formula & system & method & remark & oxygen-17 quadrupolar coupling C_Q [MHz] & asymmetry parameter of the nuclear quadrupole interaction \\
\hline
InGaZnO$_{4}$ in the amorphous phase & O atom (bonded to 1 In, 1 Ga and 1 Zn; 1.59 Å from the defect) at an O vacancy holding two H (charge +2; as one H on metal and a hydroxyl; the missing O was bonded to 3 In and 1 Zn; nearest metals Zn at 1.7 Å, In at 2.2 Å, In at 2.3 Å, In at 2.5 Å and Zn at 3.0 Å) & r2SCAN & such values missed their lab check; a learned potential made the glass & 4.26 & 0.85 \\